DFT results

SbS2 [C2/m, No. 12], C2 starting geometry | r2SCAN+D3(BJ) | shortest Sb–X distance (X any atom): 2.464 angstrom